Simulation summary

Calculations on the (11-20) surface of MgZnCoF6 (P-31c) (ending in 3 F over MgZnCo) with r2SCAN+U yield a direction-averaged surface stress (tensile positive) of 1.0 N/m. Calculations on the (130) surface of SrLaCuSe3 (Cmcm) (ending in Cu over SrSe) with r2SCAN+rVV10 yield a direction-averaged surface stress (tensile positive) of 0.7 N/m.